We ran r2SCAN+U on Sr<sub>2</sub>LaMoO<sub>6</sub> (P2<sub>1</sub>/c) and found that its electron occupation of the 2p subshell per oxygen atom is 5.0 and its oxygen 2p band centre (filled states only, valence band top at zero) is -3.21 eV.